First-principles data

Q: What does rev-vdW-DF2 give for COOH adsorbed on CO-precovered Ru(0001) with 9.8 CO per nm² (1.02 nm² cell)?
A: The shortest O–Ru bond length between adsorbate and surface is 2.13 Å, the shortest C–Ru bond length between adsorbate and surface is 2.09 Å, the r_max(O–C), adsorbate-internal bonds is 1.33 Å and the length of the O–H bond in the adsorbed state is 0.99 Å.